Simulation summary

At the DFT (r2SCAN) level, Cu4In4SeS7 in Imm2 shows an average nearest-neighbor distance around Se (CN = 4) of 2.509 Å. According to hybrid DFT (HSE06), Ac2Cu2O2SeS in Imma has an average nearest-neighbor distance around Se (CN = 4) of 2.554 Å. According to DFT (r2SCAN), Hg6Te5Se in Pm has an average nearest-neighbor distance around Se (CN = 4) of 2.729 Å and an average nearest-neighbor distance around Te (CN = 4) of 2.842 Å. According to DFT (r2SCAN), Ca2WSeO8 in P2/c has an average nearest-neighbor distance around Se (CN = 4) of 1.661 Å. At the hybrid DFT (HSE06) level, Ag2Cd2Ga2TeSe5 in P1 shows an average nearest-neighbor distance around Se (CN = 4) of 2.592 Å. According to DFT (r2SCAN), Zn6Te5Se in I222 has an average nearest-neighbor distance around Se (CN = 4) of 2.540 Å. According to hybrid DFT (HSE06), MgHgZn2Te2Se2 in P1 has an average nearest-neighbor distance around Se (CN = 4) of 2.565 Å. According to DFT (r2SCAN), Mg2CdHgTe2Se2 in P1 has an average nearest-neighbor distance around Se (CN = 4) of 2.638 Å. According to DFT (r2SCAN), Hg8S6TeSe in Pm has an average nearest-neighbor distance around Se (CN = 4) of 2.687 Å and an average nearest-neighbor distance around Te (CN = 4) of 2.808 Å. According to DFT (r2SCAN), Fe2As2TeSe in P-1 has an average nearest-neighbor distance around Se (CN = 4) of 2.518 Å. At the DFT (r2SCAN) level, AgTaSeS2 in Cmcm shows an average nearest-neighbor distance around Se (CN = 4) of 2.575 Å. According to DFT (PBEsol), Mg2Mn2Te3Se in Fmm2 (remark: not the ground state) has an average nearest-neighbor distance around Se (CN = 4) of 2.555 Å. According to DFT (PBEsol), Zr2GaSeS3 in C2/m has an average nearest-neighbor distance around Se (CN = 4) of 2.728 Å and an average nearest-neighbor distance around S (CN = 4) of 2.661 Å. At the hybrid DFT (HSE06) level, Cd3Zn2TeSe4 in Cm shows an average nearest-neighbor distance around Se (CN = 4) of 2.581 Å and an average nearest-neighbor distance around Te (CN = 4) of 2.794 Å. According to DFT (r2SCAN), Cu2HgSnSeS3 in Cm has an average nearest-neighbor distance around Se (CN = 4) of 2.529 Å and an average nearest-neighbor distance around S (CN = 4) of 2.410 Å. According to DFT (r2SCAN), Sn2SbTeSe3 in C2 has an average nearest-neighbor distance around Se (CN = 4) of 2.901 Å and an average nearest-neighbor distance around Te (CN = 4) of 3.098 Å. At the hybrid DFT (HSE06) level, Li2CdSiTe2Se2 in C2 shows an average nearest-neighbor distance around Se (CN = 4) of 2.515 Å and an average nearest-neighbor distance around Te (CN = 4) of 2.708 Å. According to DFT (r2SCAN), Sc8Te7Se5 in Pm has an average nearest-neighbor distance around Se (CN = 4) of 2.869 Å and an average nearest-neighbor distance around Te (CN = 4) of 2.958 Å. At the DFT (r2SCAN) level, the cadmium mercury selenide CdHg2Se3 in Cc shows an average nearest-neighbor distance around Se (CN = 4) of 2.674 Å. According to DFT (PBEsol), Mg2HgZnSe3S in Cm has an average nearest-neighbor distance around Se (CN = 4) of 2.557 Å and an average nearest-neighbor distance around S (CN = 4) of 2.454 Å. At the hybrid DFT (HSE06) level, MgZn5SSe5 in Pm shows an average nearest-neighbor distance around Se (CN = 4) of 2.479 Å. According to DFT (r2SCAN), Cd4HgS2TeSe2 in Cm has an average nearest-neighbor distance around Se (CN = 4) of 2.667 Å and an average nearest-neighbor distance around Te (CN = 4) of 2.807 Å. At the DFT (r2SCAN) level, V3Se2S2 in Cm shows an average nearest-neighbor distance around Se (CN = 4) of 2.518 Å and an average nearest-neighbor distance around S (CN = 4) of 2.418 Å. According to DFT (r2SCAN), Mg2CdHgTeSe3 in P1 has an average nearest-neighbor distance around Se (CN = 4) of 2.634 Å. According to DFT (r2SCAN), AgInSe2O8 in C2/m has an average nearest-neighbor distance around Se (CN = 4) of 1.658 Å. According to hybrid DFT (HSE06), MgCd2Te2Se in P1 has an average nearest-neighbor distance around Se (CN = 4) of 2.658 Å. At the DFT (r2SCAN) level, Mg2Hg2SeS3 in Pm shows an average nearest-neighbor distance around Se (CN = 4) of 2.582 Å and an average nearest-neighbor distance around S (CN = 4) of 2.524 Å. At the DFT (r2SCAN) level, Hg2Zn3Se3STe in Pm shows an average nearest-neighbor distance around Se (CN = 4) of 2.578 Å and an average nearest-neighbor distance around S (CN = 4) of 2.488 Å. According to DFT (r2SCAN), Sc8Te9Se3 in Pm has an average nearest-neighbor distance around Se (CN = 4) of 2.877 Å and an average nearest-neighbor distance around Te (CN = 4) of 2.986 Å. According to hybrid DFT (HSE06), Cd8O2Se5S in P1 has an average nearest-neighbor distance around Se (CN = 4) of 2.661 Å. According to hybrid DFT (HSE06), the silver cadmium gallium selenide AgCdGaSe3 in Cc has an average nearest-neighbor distance around Se (CN = 4) of 2.586 Å. At the hybrid DFT (HSE06) level, Cu2Ga4P2Se3S in C2 shows an average nearest-neighbor distance around Se (CN = 4) of 2.434 Å and an average nearest-neighbor distance around S (CN = 4) of 2.315 Å.